one-shot HSE06 on r²SCAN+rVV10 orbitals and geometries run on free-standing (010) slab of monoclinic (P21/c) HfO2 with 6 cation layers, at -1.5% biaxial strain, bare (remark: not checked against measurements) finished: E_surf (mean of both faces, relative to the equally strained crystal) = 1.39 J m⁻², energy difference ΔE relative to the undeformed monoclinic (P21/c) bulk crystal = 391.2 meV per cation, energy of the bulk counterpart under the same strain above the strain-free bulk P21/c phase = 21.4 meV per cation
r²SCAN on r²SCAN+rVV10 geometries run on self-supporting (100)-cut sheet of tetragonal anatase (I41/amd) TiO2 made up of 8 layers of cations, at -2% biaxial strain, bare (remark: not checked against measurements) finished: E_surf (mean of both faces, relative to the equally strained crystal) = 0.74 J m⁻², absolute electrostatic potential energy difference between the vacuum regions on either side of the slab = 0.00 eV
PBEsol on r²SCAN+rVV10 geometries run on free-standing β-Ga2O3 (-201) slab (C2/m phase) with 8 cation layers, indexed on a 12.2 × 3.0 × 5.8 Å cell, bare (remark: not checked against measurements) finished: E_surf (mean of both faces) = 0.92 J m⁻², energy relative to the bulk β (C2/m) phase = 160.6 meV per cation, absolute electrostatic potential energy difference between the vacuum regions on either side of the slab = 0.00 eV
LDA on r²SCAN+rVV10 geometries run on a free-standing (001) film of 6 cation layers cut from polar orthorhombic (Pca21) ZrO2, polar axis c, 1×2 cell, with 2 × (OH⁻ added on the positive face and H⁺ added on the negative face) per 53 Å² cell (remark: not checked against measurements) finished: E_surf (mean of both faces, relative to the crystal and free H2O at 0 K) = 1.21 J m⁻², energy with respect to the bulk monoclinic (P21/c) phase and isolated H2O at 0 K = 375.5 meV per cation, E_rel of the parent crystal (reference: bulk monoclinic P21/c) = 40.1 meV per cation
r²SCAN+rVV10 on rescaled PBEsol geometries run on Cu (copper) (Fm-3m), (553) slab, unreconstructed, vicinal to (111) (remark: not checked against measurements) finished: E_surf = 1.99 J m⁻²; vs experiment: Cu (fcc, Fm-3m): mean surface energy 1.75 J/m²
rev-vdW-DF2 run on ZrAl3 (zirconium trialuminide) (I4/mmm), (101) slab, outer planes as cut: Zr/Al/Zr/Al at depths of 0.0/0.5/0.9/1.4 Å, axes: 4.0 × 4.0 × 17.3 Å (remark: not checked against measurements) finished: E_surf (at mid-range chemical potentials) = 2.35 J m⁻², E_surf (Al-poor limit) = 2.15 J m⁻², E_surf (Al-rich limit) = 2.56 J m⁻²
one-shot HSE06 on r²SCAN+rVV10 orbitals and geometries run on free-standing (110) film of 10 cation layers cut from zinc blende (F-43m) AlN, indexed on a 4.4 × 4.4 × 4.4 Å cell, 2×2 cell, with 5 H2O taken up on each face per 54 Å² cell (remark: the same calculation in r2SCAN+rVV10 missed its lab check) finished: E_surf (mean of both faces, relative to the crystal and free H2O at 0 K) = -1.38 J m⁻², E_ads per H2O on the clean slab (negative if exothermic) = -2.583 eV
LDA on r²SCAN+rVV10 geometries run on free-standing (01-11) film of 6 cation layers cut from hexagonal (P-3m1) La2O3, indexed on a 3.9 × 3.9 × 6.1 Å cell, 2×1 cell, with 5 H2O taken up on each face per 55 Å² cell (remark: the same calculation in r2SCAN+rVV10 missed its lab check) finished: E_surf (mean of both faces, relative to the crystal and free H2O at 0 K) = -1.21 J m⁻², E_ads per H2O on the clean slab (negative if exothermic) = -1.408 eV
LDA on r²SCAN+rVV10 geometries run on a free-standing (010) film of 2 cation layers cut from polar orthorhombic (Pca21) Hf0.5Zr0.5O2, polar axis c, Hf and Zr in alternate planes, with 2 H2O taken up on each face per 27 Å² cell (remark: the same calculation in r2SCAN+rVV10 missed its lab check) finished: E_surf (mean of both faces, relative to the crystal and free H2O at 0 K) = -0.43 J m⁻²
optB88-vdW//rev-vdW-DF2 run on AlCu(110) slab (C2/m), outer planes as cut: Al/Cu/Al/Cu at depths of 0.0/0.5/0.8/1.0 Å, axes: 12.1 × 4.1 × 6.9 Å (remark: not checked against measurements) finished: E_surf (at mid-range chemical potentials) = 1.48 J m⁻²
RPBE//rev-vdW-DF2 run on RuSi (Pm-3m), (210) surface, outer planes as cut: Ru/Si/Ru/Si at depths of 0.0/0.7/1.3/2.0 Å (remark: not checked against measurements) finished: E_surf (at mid-range chemical potentials) = 1.97 J m⁻²
GGA-PBEsol run on TiN (titanium(III) nitride) (Fm-3m), (113) slab, unreconstructed, vicinal to N-ended (111), second lowest-energy edge termination in PBEsol at midway chemical potentials, whose least coordinated atom is Ti with 3 neighbours, with 1.3 fewer N atoms per period than the crystal and its terraces would have (remark: not checked against measurements) finished: E_surf (chemical potentials midway between the pure elements' limits) = 2.96 J m⁻²
r²SCAN+rVV10 run on free-standing θ-Al2O3(100) slab (C2/m) with 6 cation layers, indexed on a 11.8 × 2.9 × 5.6 Å cell, 2×1 cell, with 5 H2O taken up on each face per 33 Å² cell (remark: this method missed its lab check) finished: E_surf (mean of both faces, relative to the crystal and free H2O at 0 K) = -1.08 J m⁻², E_ads per H2O on the clean slab (negative if exothermic) = -0.846 eV
optB88-vdW//rev-vdW-DF2 run on IrSi (iridium monosilicide) (Pnma), (111) slab, outer planes as cut: Ir/Si2/Ir/Si at depths of 0.0/0.1/0.2/0.5 Å, axes: 5.6 × 3.3 × 6.3 Å (remark: not checked against measurements) finished: E_surf = 2.16 J m⁻²
r²SCAN+rVV10 on rescaled PBEsol geometries run on Al (aluminium) (Fm-3m), crystal surface cut parallel to the (3 -1 1) plane, unreconstructed, vicinal to (100) (remark: not checked against measurements) finished: E_surf = 1.30 J m⁻²
LDA on r²SCAN+rVV10 geometries run on a free-standing (0001) film of 6 cation layers cut from layered hexagonal (P63/mmc) GaN, indexed on a 3.3 × 3.3 × 4.7 Å cell, bare (remark: not checked against measurements) finished: E_surf (mean of both faces) = 0.53 J m⁻², energy above the bulk wurtzite phase (P63mc) = 591.1 meV per cation, energy of the crystal that it was cut from relative to the bulk wurtzite (P63mc) phase = 486.9 meV per cation, absolute electrostatic potential energy difference between the vacuum regions on either side of the slab = 0.01 eV
RPBE//rev-vdW-DF2 run on NiAl (nickel monoaluminide) (Pm-3m), (111) slab, outer planes as cut: Al/Ni/Al/Ni at depths of 0.0/0.8/1.7/2.5 Å (remark: not checked against measurements) finished: E_surf (at mid-range chemical potentials) = 1.72 J m⁻²
RPBE//rev-vdW-DF2 run on Ni2Si (dinickel silicide) (Pnma), (101) slab, outer planes as cut: Ni/Ni/Si/Ni at depths of 0.0/0.9/1.1/1.4 Å, axes: 5.0 × 3.7 × 7.0 Å (remark: not checked against measurements) finished: E_surf (at mid-range chemical potentials) = 1.95 J m⁻²
optB88-vdW//rev-vdW-DF2 run on ScSi (scandium monosilicide) (Cmcm), (021) slab, outer planes as cut: Sc/Sc/Si/Si at depths of 0.0/0.2/1.3/1.8 Å, axes: 4.0 × 9.9 × 3.7 Å (remark: not checked against measurements) finished: E_surf (at mid-range chemical potentials) = 1.98 J m⁻²
RPBE//rev-vdW-DF2 run on Mo3Si (Pm-3n), (110) surface, outer planes as cut: Si2/Mo2/Mo2/Mo2 at depths of 0.0/0.9/1.7/2.6 Å (remark: not checked against measurements) finished: E_surf (at mid-range chemical potentials) = 1.89 J m⁻²